Calculated properties

Task: estimate the PBEsol result for YLi<sub>2</sub>Ga<sub>2</sub> [No. 139].
Answer: mean atomic volume 18.1 Å3/atom